According to AM05, Hf2AlC MAX phase [P63/mmc] has a near-Fermi-level density of states (DOS, window half-width ≈ 0.2 eV) of 0.298 states/eV per atom.

According to WC, TiVC2 [R-3m, rhombohedral] has a near-Fermi-level density of states (DOS, window half-width ≈ 0.2 eV) of 0.416 states/eV per atom and an average Fermi velocity of 4.106 10⁵ m/s.

According to PBEsol, Zr3BN [R32, rhombohedral] (using the Zr3CN cell parameters) has a near-Fermi-level density of states (DOS, window half-width ≈ 0.2 eV) of 0.524 states/eV per atom.

At the HSE03 level, Y2AgSi [Amm2, orthorhombic] shows a near-Fermi-level density of states (DOS, window half-width ≈ 0.2 eV) of 0.568 states/eV per atom and an average Fermi velocity of 3.065 10⁵ m/s.

At the PBEsol level, B3AlP3As [Amm2, orthorhombic] (at 4.5 gigapascals) shows a near-Fermi-level density of states (DOS, window half-width ≈ 0.2 eV) of 0.077 states/eV per atom.

According to r2SCAN, CsKIn2Pb2 [P4mm] (+2.25% shear strain between [100] and [001]) (remark: doubtful) has a near-Fermi-level density of states (DOS, window half-width ≈ 0.2 eV) of 0.176 states/eV per atom.

At the HSE06 level, Co3NiRu4 [Im-3m, cubic] (using the Co3NiMn4 cell parameters) shows a near-Fermi-level density of states (DOS, window half-width ≈ 0.2 eV) of 0.365 states/eV per atom, a spin polarization near the Fermi level of -62.50 % and a largest on-site spin moment of 2.370 μB.

At the PBEsol level, AuCu2 [Immm, orthorhombic] shows a near-Fermi-level density of states (DOS, window half-width ≈ 0.2 eV) of 0.275 states/eV per atom, an average Fermi velocity of 9.984 10⁵ m/s, a VRH shear modulus G of 44.90 GPa, an E_Hill of 123.8 GPa, a Poisson's ratio ν_H in the Hill approximation of 0.378 and a v_L (polycrystal) of 4.128 km s⁻¹.

At the optB88-vdW level, Sc2Rh2Zn [Immm, orthorhombic] shows a near-Fermi-level density of states (DOS, window half-width ≈ 0.2 eV) of 0.561 states/eV per atom.

According to SOGGA11, Au2Ag2SnSb [I4mm] has a near-Fermi-level density of states (DOS, window half-width ≈ 0.2 eV) of 0.359 states/eV per atom.

According to mBEEF, hcp silver (shear strain of +6.75% between the [0001] and [11-20] directions) has a near-Fermi-level density of states (DOS, window half-width ≈ 0.2 eV) of 0.271 states/eV per atom, an average Fermi velocity of 13.88 10⁵ m/s, an E_strained − E_unstrained of 5.285 meV per atom and a σ_shear of 1.442 GPa.

At the SCAN level, BaAl [Pm-3m, cubic] shows a near-Fermi-level density of states (DOS, window half-width ≈ 0.2 eV) of 0.831 states/eV per atom and an average Fermi velocity of 4.907 10⁵ m/s.